1. Rb2GeTe5 (I4/mcm): DFT (r2SCAN) net spin moment 0.0 μB/atom
2. La7MnTa8O8N16 (P1): hybrid DFT (HSE06) (remark: the magnetic order is undecided) net spin moment 0.1 μB/atom
3. Sn11RuO24 (tin ruthenium oxide) (Pmmm): HSEsol net spin moment 0.0 μB/atom
4. Zn2V4O9 (P-1): r2SCAN+U+rVV10 net spin moment 0.4 μB/atom